Simulation summary

When the reaction Ru(Me-amd)2(CO)2* → Ru(Me-amd)(CO)2* + Me-amd* on Ru(0001) precovered with 3.8 NH per nm² (1.59 nm² cell, Me-amd: N,N'-dimethylacetamidinate) is calculated with rev-vdW-DF2 (remark: the barrier may be far too high, as the path may not begin at the reactant's lowest pose; DFT didn't follow the whole path), the Ru-N distance in the transition state (breaking bond) is 2.82 Å, the magnitude of the transition state's imaginary frequency (rigid slab) is 87 cm-1, the net Bader charge on the adsorbate in the transition state is -0.95 e and the zero-point correction to the forward barrier is -0.03 eV.